First-principles data

SiO2 on InGaZnO4 (both amorphous), O atom (bonded to 1 Si at 1.60 Å and 1 In at 2.01 Å with an angle of 136°; 1.5 Å from the defect's centre; 1.1 Å into the amorphous SiO2 from the interface) at interstitial H (charge +1; at the interface) in a stack / PBEsol ΔSCF on HSE06 geometries (remark: atoms' shifts narrowly missed their lab check; one small model of the interface; includes a wider rearrangement of the stack; includes this model's interface dipole) / core-level O 1s binding-energy shift (relative to the mean line inside the amorphous InGaZnO4 without the defect) 0.95 eV / initial-state part of the O 1s shift (relative to the mean line inside the amorphous InGaZnO4 without the defect) -0.11 eV / final-state (screening) part of the O 1s shift (relative to the mean line inside the amorphous InGaZnO4 without the defect) 1.06 eV
wurtzite OZn, Sn-for-Zn substitution (Sn_Zn), charge +2, atom: O with 1 Sn at 1.97 Å and 3 Zn at 2.07 to 2.09 Å, 2.0 Å from the defect / HSE06 ΔSCF on r2SCAN geometries (remark: such values missed their lab check) / core-level O 1s binding-energy shift (relative to the perfect crystal) 1.95 eV
underdense amorphous InGaZnO4 of density 5.24 g/cm³, hydroxyl's O at an O vacancy holding two H (charge +2) / HSE06 ΔSCF on r2SCAN geometries (remark: a learned potential made the glass; without the cell's charged background, about 0.2 eV higher per unit of positive charge; some sites include a lasting rearrangement of the glass) / core-level O 1s binding-energy shift (relative to its element's mean in the defect-free film, mean over 8 sites) 1.56 eV / core-level O 1s binding-energy shift (relative to its element's mean in the defect-free film, lowest of 8 sites) 0.86 eV / core-level O 1s binding-energy shift (relative to its element's mean in the defect-free film, highest of 8 sites) 2.37 eV
clean (10-10) surface of GaN, O atom (in CH3O; bonded to C, and to Ga of the surface) of reacted MeOH (split into CH3O (on Ga) and H (on N)), adsorption density 1.01 nm⁻² / PBEsol ΔSCF on r2SCAN+rVV10 geometries (remark: not checked against measurements; other products may be lower) / core-level O 1s binding-energy shift (relative to O bonded to H and C in gaseous MeOH) -3.65 eV